Simulation summary

| Crystal | Symmetry | System | Theory | Result | lab value |
|---|---|---|---|---|---|
| La2Mn2Ni15 | R-3m | - | r2SCAN meta-GGA | calculated E_gap 0.00 eV | - |
| ZrCo2Si2 | Pbcm, #57 | - | r2SCAN meta-GGA | square root of the Fermi-surface average of v_F² 2.60 10⁵ m/s; plasma frequency along the a axis 2.45 eV; unscreened plasma frequency along b 3.20 eV; plasma frequency for light polarized along c 2.33 eV | - |
| perovskite-type rubidium tantalate | - | - | r2SCAN meta-GGA | density 7.96 g/cc; energy relative to competing phases 24 meV per atom; energy of cohesion 6.28 eV/atom | - |
| hexagonal neodymium trihydroxide | - | (11-20) surface | r2SCAN meta-GGA | surface energy 0.48 J m⁻² | - |
| W13Re12Ga4 | I-43m, #217 | (3 1 0) surface | r2SCAN meta-GGA | surface energy 2.87 J m⁻² | - |
| Y4Mg3Si2 | Amm2, #38 | - | r2SCAN meta-GGA | average volume per atom 25.4 Å^3/atom | - |
| Cs2SrF4 | Pbam | (111) surface | r2SCAN meta-GGA | surface energy 0.27 J m⁻² | - |
| MgAlReN4 | P4_122, #91 | - | HSEsol | average volume per atom 10.3 Å^3/atom | - |
| ilmenite magnesium titanium trioxide | - | - | r²SCANh | calculated direct band gap 5.04 eV; density 3.93 g/cc; energy relative to competing phases -19 meV per atom | band gap 3.7 eV (geikielite), density 3.85 g/cm³ (hexagonal, 298 K) |
| Mg2TiB4F | R-3m | - | r2SCAN meta-GGA | ΔHf -1.00 eV/atom | - |
| RhTeBr | Pmmn | - | r²SCAN+rVV10 | rigidity modulus 23 GPa; modulus of elasticity 57 GPa | - |
| YAsS | Pnma, #62 | (1 0 0) surface | r2SCAN meta-GGA | ionization potential 5.34 eV | - |
| CuCdAl2Si3BN8 | Pc, #7 | - | HSE06 hybrid DFT | calculated E_gap 3.66 eV | - |
| Li3Ag2Sc3In2O10 | P-3m1 | - | r2SCAN meta-GGA | electronic dielectric permittivity εel (r2SCAN meta-GGA) 4.48 | - |
| RaZn2As2 | I4/mmm, #139 | - | r²SCAN+rVV10 | density 7.15 g/cc; energy relative to competing phases 6 meV per atom; energy of cohesion 3.01 eV/atom | - |
| Mg4Ag11Be | Pm-3m, #221 | - | r2SCAN meta-GGA | average volume per atom 17.0 Å^3/atom | - |